Simulation summary

DFT (PBE) gives KCuNbN2 [P-4m2] (-0.8% biaxial strain in the (100) plane) a computed band-gap energy of 0.0 eV.